First-principles data

| Compound | Space group | Functional | Result |
|---|---|---|---|
| rhombohedral Sr-Pt-Cu-Zn compound SrPtCuZn | #160 | MACE-MPA-0 (machine-learned potential) | volume 22 Å³/atom |
| monoclinic Ta-W-Ir compound TaWIr<sub>10</sub> | #12 | DFT-HSE06 | electronic density of states near the Fermi level (within about 0.4 eV) 0.441 states/eV per atom |